First-principles data

B4BiPSb2 (Pmm2, no. 25)
functional: RPA@r2SCAN
formation energy: 0.29 eV per atom

La2MnP4Pd3 (P-4m2, no. 115)
functional: SCAN+rVV10
remark: not the ground state
formation energy: -1.07 eV per atom

Cl6GaRu (R-3, no. 148)
functional: r2SCAN
formation energy: -0.92 eV per atom

Ir2PdPt (P4/mmm, no. 123)
functional: HSE06
formation energy: 0.18 eV per atom

ordered MgSe0.8Te0.2 (R3m, no. 160)
functional: AM05
remark: doubtful: it includes the strain energy of another functional's geometry
formation energy: -1.12 eV per atom

AlHf5Zn2 (I4/mmm, no. 139)
functional: HSE06
formation energy: -0.18 eV per atom

NdCu2BiO2Se2 (P4mm)
functional: MACE-MPA-0 (machine-learned potential)
formation energy: -1.36 eV per atom

CaPd3Si2 (P6/mmm)
functional: HSE06
remark: doubtful: it includes the strain energy of another functional's geometry
formation energy: -0.86 eV per atom

CuPtCo2O4 (P2/m)
functional: SCAN
remark: doubtful: it includes the strain energy of another functional's geometry
formation energy: -1.22 eV per atom

HfMoSi2C4 (P3m1)
functional: HSE06
formation energy: 0.19 eV per atom

SrMgZn2Ga2 (P-3m1)
functional: OFR2
remark: doubtful: it includes the strain energy of another functional's geometry
formation energy: -0.32 eV per atom

AlAu4Mg3 (I4/mmm, no. 139)
functional: LDA
formation energy: -0.59 eV per atom